trigonal CuGaS2 (P3m1), (11-20)-oriented surface, 3.8 Å film | PBE | ionization energy 5.46 eV
YBiSbO4Br (I4/mmm) | PBEsol | electron effective mass 0.23 electron masses
monoclinic LiPbOI (C2/m) | MACE-MPA-0 (machine-learned potential) | formation energy -1.34 eV per atom
monoclinic SnSi5Ge5C (Pm) | GFN1-xTB (tight binding) | density of states within about 0.4 eV of the Fermi level 0.134 states/eV per atom | energy of mixing from SnSi5Ge6 and SnSi5C6 in the Pm structure 78.22 meV/atom
thortveitite-type Mg2As2O7, (1 1 0)-oriented surface, 5.1 Å film | PBE | ionization energy 7.65 eV
monoclinic WMo2S6 (Cm), nanosheet, 2 layers | LDA (remark: doubtful) | electron affinity 4.53 eV
trigonal Hf2ZrS6 (P-3m1), As_S (site 1 of 3), 1 in 24 | r2SCAN+D3(BJ)-ATM (remark: doubtful: the moment doesn't fit the electron count, so bands are partly filled on this k-mesh) | net spin moment of the cell 0.750 μB | largest spin moment on one atom 0.220 μB
chalcopyrite CuAlSe2 | LDA | highest zone-centre vibration of the computed cell 366.6 cm⁻¹
trigonal SnSSe (P3m1), Mo_Sn (next to 6 S), 1 in 8 | r2SCAN+rVV10 | substitution energy 0.28 eV
Hf2Zr2TeSe3S4, nanosheet | PBE | energy of mixing from Hf2Zr2Se3S5 and Hf2Zr2Te5Se3 as such sheets -0.403 meV/atom
tetragonal MgCuO2 (I41/amd), neutral H_i, 32-atom cell, from the pure elements | PBE (remark: doubtful: it includes the strain energy of another functional's geometry) | formation energy 0.37 eV
orthorhombic HfTiNbN3 (Imm2) | PBEsol | density of states within about 0.4 eV of the Fermi level 0.376 states/eV per atom